Simulation summary

wurtzite AlN in P63mc, vacancy of N, charge +3 | r2SCAN meta-GGA (remark: such values missed their lab check, which had only other elements) | initial-state Al 2p BE shift vs. the perfect crystal (avg. of 3 atoms, 2.3 Å from defect center): 2.11 eV | Al 2p binding energy shift relative to defect-free bulk in the initial-state approximation (single atom 2.6 Å from the defect centre): 1.73 eV | Al 2p binding energy shift relative to defect-free bulk in the initial-state approximation (single atom 3.1 Å from the defect centre): 1.48 eV
OH-terminated α-cristobalite SiO$_2$(101) bearing 4.9 single Si–OH groups per square nanometer, C atom (in C9H23HfN3; bonded to 3 H and N; C-N 1.46 Å) of the adsorbed product of the step O-Hf(NEtMe)3* + H → O-Hf(NEtMe)2(NMeCHMe)* + H2 (earlier: Hf(NEtMe)4 binds at O-H and loses NEtMe as HNEtMe), areal coverage of 0.61 per square nanometer | HSE06 ΔSCF on r2SCAN+rVV10 geometries (remark: not checked against measurements; the product may have lower forms) | carbon 1s core-level shift (CLS) from the C site with 3 H and one N as nearest neighbours in an isolated Hf(NEtMe)4 molecule: 0.45 eV
the gas-phase dissociative ionization e⁻ + GaMe3(PH3) → GaMe3⁺ + PH3 + 2 e⁻ | PBE0-D3(BJ)//ωB97X-D3(BJ) (remark: not checked against measurements) | thermochemical threshold at 0 K: 8.78 eV
*CHCCH → *CHCC + *H on the Co/Si-terminated CoSi$_2$(110) facet | rev-vdW-DF2 | carbon-hydrogen distance in the activated complex (bond being broken): 1.62 angstrom | ν$_{imag}$ of the transition state (magnitude, slab frozen): 837 cm-1 | total net Bader charge of the adsorbed species in the TS geometry: -1.53 e | zero-point vibrational energy correction to the forward reaction barrier: -0.15 eV
amorphous indium-gallium oxide (1:5 In:Ga), H atom (neighbours Ga at 1.88 Å (which has 3 O), In at 2.38 Å (5 O); nearest O at 2.54 and 2.55 Å; H at 0.936 Å) at an O vacancy holding two H (charge +1; as H2; the missing O was bonded to 1 In and 2 Ga; nearest metals Ga at 1.9 Å, Ga at 2.2 Å, In at 2.4 Å, Ga at 3.3 Å and Ga at 3.6 Å) | HSE06 on r2SCAN geometries (remark: not checked against measurements; a learned potential made the glass; this form is never the stable one in HSE06) | ¹H a$_{iso}$: 277 MHz | ¹H hyperfine interaction along the principal axis of weakest coupling: 267 MHz | ¹H A-tensor principal value (middle by absolute value): 271 MHz | principal value of A(¹H) with the largest magnitude: 292 MHz
gas-phase reaction Si(CH3)3(OCH3) + cyclo[OSiH2OSiH2OSiH2] → Si(CH3)3(OSiH2OSiH2OSiH2OCH3), second reactant: a molecular model of a siloxane ring of three Si; surface modeled: silica | r2SCAN-D4//ωB97X-D3(BJ) (remark: not checked against measurements) | activation enthalpy ΔH‡ at 298 K for the singlet pathway from isolated reactants: 94.4 kJ mol⁻¹
single O-for-Ti substitution 1.0 Å under the terminating Si plane of C54 TiSi$_2$(111), indexed with a < b < c, O off-site after relaxation | rev-vdW-DF2 (remark: this method missed its lab check on pure metals; the clean surface is partly reconstructed) | substitutional formation energy E$_f$ (μ_O from gaseous H$_2$O minus H$_2$, μ_Ti from bulk solid Ti): 1.16 eV | segregation energy E$_{seg}$ with respect to the same type of site at a depth of 4.7 Å (negative if this site is favoured): -2.21 eV
Na atom inserted into amorphous TaN, relaxation started from the biggest holes in the network, averaged over sites | PBEsol on r2SCAN geometries (remark: not checked against measurements; a learned potential made the glass) | solution energy with bulk sodium as the reference state: 0.63 eV
the gas-phase dissociation GaMe2(nBu) → GaMe2 + nBu | PBE0-D3(BJ)//ωB97X-D3(BJ) (remark: not checked against measurements) | BDE(0 K): 2.94 eV
amorphous SiBCN containing 8 atomic percent hydrogen (modeled as Si$_{28}$B$_{24}$N$_{54}$C$_8$H$_{10}$), one CO molecule, at the bottleneck window of one cell, a ring made up of 7 Si, 2 B and 9 N, centered 1.65 Å from the nearest atom of the guest-free glass, shortest contact r(C···H) = 1.93 Å | transition-state theory on r2SCAN+rVV10 (remark: not checked against measurements; the glass is a bond-switching model; for the intact gas, which may also react with the glass; uncertain by an order of magnitude or more; a real film may be far more permeable) | decimal logarithm of the permeability P (mol m⁻¹ s⁻¹ Pa⁻¹) of that simulation cell in the dilute-gas limit at 200 °C: -21.6 | decimal logarithm of the permeability P (mol m⁻¹ s⁻¹ Pa⁻¹) of that simulation cell in the dilute-gas limit at 400 °C: -19.7
SiMe3(NHSiMe3) adsorbed on Ge(100)-(2×1), with one H on each dimer atom, adsorbed as the whole molecule, 0.78 per square nanometre | r2SCAN+rVV10 (remark: not checked against measurements) | adsorption energy (negative if bound): -0.50 eV
amorphous Al$_2$O$_3$ surface with 7.2 F atoms per nm², reaction F* + MoOCl4 → Cl* + MoOFCl3, A = 1.11 nm² per cell | HSE06-D3(BJ)//r2SCAN+rVV10 (remark: not checked against measurements; one patch of a glass that a learned potential made; the slab has a lower form) | ΔE, separated reactants → adsorbed products: -0.51 eV | ΔE$_{rxn}$ (separated reactants → separated products): 0.09 eV | energy of desorption of the volatile product: 0.60 eV
Pb$_3$Au in I$\bar{4}$2m, r2SCAN-relaxed structure | r2SCAN + Boltzmann transport with a constant relaxation time (remark: this method missed its lab check on Hall coefficients for a constant mean free path; a component's sign depends on the scattering that is assumed) | ordinary Hall coefficient for B ∥ a and ω$_{cτ}$ ≪ 1 at 295 K (R$_H$ < 0 for electrons): 2.65 ×10⁻¹⁰ m³/C | normal Hall coefficient at 295 K in a weak magnetic field parallel to c (negative for n-type conduction): 2.96 ×10⁻¹⁰ m³/C | ordinary Hall coefficient R$_0$ in the weak-field limit at 295 K, averaged over directions (negative for electron-like carriers): 2.75 ×10⁻¹⁰ m³/C
cuprostibite (Cu$_2$Sb) | r2SCAN + Boltzmann transport (remark: this method missed its lab check) | phonon-limited electron mean free path at 295 K along the a axis, calculated as ρλ divided by the phonon-limited resistivity: 12.3 nm | electron mean free path λ along c at 295 K, from the ρλ product and the phonon-limited resistivity: 12.9 nm | current-weighted average electronic mean free path in the a direction at 295 K: 12.9 nm | λ$_e$ along c (current-weighted, T = 295 K): 13.2 nm
AlH(CH$_3$)Cl(ads) → AlHCl(ads) + CH$_3$(ads) on mixed-terminated (Al/Ni) NiAl(110) | r2SCAN+rVV10//rev-vdW-DF2 (remark: the same calculation in rev-vdW-DF2 missed its lab check) | activation barrier relative to the adsorbed reactant: 0.72 eV | energy of the activated complex relative to the reactant in the gas phase: -1.55 eV
zincblende GaAs in F$\bar{4}$3m, gallium–arsenic divacancy (V$_{\mathrm{Ga}}$–V$_{\mathrm{As}}$), charge -2, atom: As with 3 Ga at 2.41 to 2.42 Å, 2.2 Å from the defect | HSE06 ΔSCF on r2SCAN geometries (remark: such values missed their lab check; one k-point can split like atoms by about 0.3 eV) | As 3d XPS chemical shift relative to the defect-free host: -1.21 eV
bare Cu(111), surface Cu atom (bonded to 9 Cu, and to Cl of the adsorbate; level with the adsorbate-free surface's top heavy atom; one of 9 alike) beside reacted AsCl3 (split into As (on Cu) and 3 × Cl (on Cu)), coverage 1.14 per nm² | r2SCAN+rVV10 (remark: other products may be lower) | minimum Cu–Cu bond length: 2.48 angstrom | longest Cu-Cu bond distance: 2.54 angstrom | d(Cu–Cl_ads): 2.38 angstrom
4H-SiC (P63mc) with P on 2.78% of the C sites (1.3×10²¹ cm⁻³), periodic array of neutral dopants, site beside 4 Si (hexagonal), at the undoped r2SCAN lattice, site symmetry 3m, no spin-orbit coupling | TASK on r2SCAN geometries (remark: not checked against measurements; another form is close in energy, and other methods may prefer it) | band velocity at the Fermi surface normalized to the undoped band's (corrected for the dopant array's band folding): 0.98 | Fermi-surface spectral weight of the unfolded band: 91 % | projection of the band onto P atoms at the Fermi surface: 3.5 % | host band weight on the substitution site before doping (at the Fermi surface): 0.7 %
dimer-reconstructed Si(100)-(2×1) surface with each dimer atom capped by one H, etch step H2O2(g) → H2O (near the surface, with no covalent bond to it) + O (on its neighbour Si and a further Si), with the surface's Si-Si parted (the first reaction of H2O2 near the Si-Si back bond of (*Ge)(*Si)(*SiH)SiH; Ge in place of one of the site's Si neighbours), surface area of 1.18 nm² per cell | r2SCAN+rVV10 | O-O interatomic distance at the saddle point, a bond the reaction breaks: 1.75 angstrom | lower-bound estimate of the imaginary harmonic frequency at the transition state: 379 cm-1
rutile polymorph of TiO$_2$, (101) film strained 50% of the way to the lattice of WO2, space group P1, the ideal rutile cell's axes, single domain at 0 K and fixed strain | DFT (PBEsol) (remark: the same calculation in r2SCAN+rVV10 missed its lab check; the field probably drives it into or near another form; undoped rutile TiO2 comes out much too soft) | effective out-of-plane k value over ±1 MV/cm: 435 | induced out-of-plane polarisation at a field of 1 MV/cm, in the stiffer sense: 37.95 μC/cm² | dielectric energy storage density under 1 MV/cm perpendicular to the film for the stiffer field sign: 19.39 J/cm³
isolated Sb adatom on free-standing graphene containing a Stone-Wales defect | rev-vdW-DF2 on r2SCAN+rVV10 geometries (remark: the same calculation in r2SCAN+rVV10 missed its lab check) | E$_{ads}$ at the most favorable site, referenced to the isolated atom, positive for binding: 0.58 eV | energy at the penetration transition state, referenced to the free atom: 5.88 eV | most favorable site energy, adatom on the perfect sheet as reference: -0.40 eV | transition-state energy of through-layer migration, adatom on the pristine layer as reference: 6.06 eV
CHC(C)O(a) → CC(C)O(a) + H(a) on the Mo(111) facet | RPBE//rev-vdW-DF2 (remark: not checked against measurements) | energy change of the surface reaction, each species adsorbed on its own: 0.46 eV
an isolated pair of neutral Tc and Hf atoms, lowest electronic state found, spin-unrestricted | scalar-relativistic r2SCAN | total spin squared ⟨S²⟩ at an interatomic distance of 1.4 Å: 0.75 | total spin squared ⟨S²⟩ at an interatomic distance of 1.5 Å: 0.75 | total spin squared ⟨S²⟩ at an interatomic distance of 1.6 Å: 0.75 | total spin squared ⟨S²⟩ at an interatomic distance of 1.8 Å: 0.79 | total spin squared ⟨S²⟩ at an interatomic distance of 2 Å: 0.81
PbAgLu in P$\bar{6}$2m, r2SCAN-relaxed structure | LAK | Fermi velocity averaged over the Fermi surface: 4.77 ×10⁵ m/s
substrate-free ZrO$_2$ film with a thickness of 2 cation layers, cut parallel to the (100) plane of the polar Pca21 crystal, polar axis along c, 2 O per surface replaced by 2 F each, per 26 Å² cell | r2SCAN+rVV10 (remark: the same calculation in HSE06 missed its lab check; the k-mesh can miss a band edge) | ionisation energy I from bulk E$_v$ (mean of top and bottom faces): 9.62 eV
SiBrCl$_3$_ad → SiBrCl$_2$_ad + Cl_ad on the (010) facet of ScSi terminated by both Sc and Si (axis lengths c < a < b) | harmonic transition-state theory on r2SCAN+rVV10//rev-vdW-DF2 (remark: the same calculation in rev-vdW-DF2 missed its lab check on barriers; the program warned about an electronic state; it probably has a faster way to split; no saddle, as the path falls straight to the products; a reactant or product has no intact minimum) | log10 of the reverse rate constant in s⁻¹ at 300 °C, per site at unit coverages: -22.3
gaseous AlF(NH2), name: amidofluoroaluminium | CCSD(T)//ωB97X-D3(BJ) (remark: not checked against measurements) | IE_v: 8.54 eV | adiabatic ionization energy (AIE): 7.59 eV | electron affinity at the fixed neutral geometry: 1.20 eV | electron affinity (adiabatic): 1.48 eV | vertical detachment energy of the anion: 1.77 eV
beta-Ga$_2$O$_3$ in C2/m, substitutional Cr on the Ga site (Cr$_{\mathrm{Ga}}$), 6-fold O-coordinated Ga site, mean distance 2.00 Å, total magnetic moment 2 μB for q = +1 and 3 μB for q = 0 | r2SCAN meta-GGA (remark: this method missed its lab check) | (1+/0) donor level above the valence band: 0.80 eV | (1+/0) donor level below the conduction band: 2.22 eV
amorphous Ga-Zn oxide (Ga:Zn = 5:1), O atom (bonded to 3 Ga at 1.87 to 1.96 Å), defect-free, quenched sample 1 | LAK on r2SCAN geometries (remark: such values missed their lab check; a learned potential made the glass) | ¹⁷O NMR quadrupolar coupling parameter C_Q: 5.16 MHz
atomic F on the Al-terminated θ-CuAl2(001) surface, 7 F* per cell, areal density 9.6 nm⁻², weakest-binding F at its minimum-energy site, other F* staying adsorbed | rev-vdW-DF2 (remark: the layer reconstructs the surface, and other reconstructions may be lower) | ν$_{min}$(F) (lowest of 3 modes, fixed host): 156 cm-1 | F local vibrational mode (LVM) frequency, middle of three, host frozen: 294 cm-1 | ν$_{max}$(F) (highest of 3 modes, fixed host): 464 cm-1
uncovered (0001) face of ruthenium, surface Ru atom (bonded to H and 9 Ru; level with the adsorbate-free surface's top heavy atom; one of 4 alike) beside reacted H2S (split into S (on Ru) and 2 × H (on Ru)), areal coverage of 0.99 per square nanometer | PBEsol ΔSCF on r2SCAN+rVV10 geometries (remark: other products may be lower) | binding energy E$_b$ of the ruthenium 3d5/2 level with respect to the Fermi energy after calibration to one experimental line: 279.71 eV | Ru 3d5/2 relative binding energy (substrate line set to zero): -0.29 eV
non-crystalline In–Ga–Zn oxide with [In]:[Ga]:[Zn] = 1:3:2, Ga atom (bonded to 4 O; 3.25 Å from the defect) at an O vacancy (charge +2; the missing O was bonded to 2 In and 1 Ga; nearest metals Ga at 2.0 Å, Ga at 2.4 Å, In at 2.4 Å, In at 3.0 Å and Ga at 3.0 Å) | r2SCAN meta-GGA (remark: such values missed their lab check; a learned potential made the glass; includes a lasting rearrangement of the glass) | ⁷¹Ga quadrupole coupling C_Q (eQV_zz/h): 26.6 MHz | electric field gradient asymmetry parameter: 0.77